r2SCAN meta-GGA run on Ni1 Sc6 Te2 (space group P-62m, No. 189) finished: Te 5p orbital occupancy per atom = 4.6, occupied Te 5p band center relative to the Fermi level = -4.61 eV
r2SCAN meta-GGA run on Cu1 N1 S1 Zr1 (space group R-3m, No. 166) finished: electron effective mass mn* (density of states) = 2.8 m_e, CB effective density of states at 300 K = 1.2e+20 cm^-3, energy separation to the next conduction band = 1.02 eV, hole effective mass mp* = 1.2 m_e, hole DOS mass mdh = 2.2 m_e, valence band effective density of states Nv at 300 K = 8.1e+19 cm^-3
r2SCAN meta-GGA run on La1 S4 Sc2 Y1 (space group P2/m, No. 10) finished: S 3p orbital occupancy per atom = 4.7, occupied S 3p band center relative to the Fermi level = -5.31 eV
r2SCAN meta-GGA run on Mg4IrCu (space group I422) (remark: metallic, and in good metals electrons carry most of the heat) finished: carrier thermal conductivity at 300 K according to the Wiedemann–Franz law = 38 W m⁻¹ K⁻¹, bulk/shear modulus ratio = 1.84, speed of sound (longitudinal) = 4.82 km s⁻¹, transverse speed of sound = 2.71 km s⁻¹, vm = 3.01 km s⁻¹, θ_Debye = 342 K, minimal lattice thermal conductivity (k_min) = 0.83 W m⁻¹ K⁻¹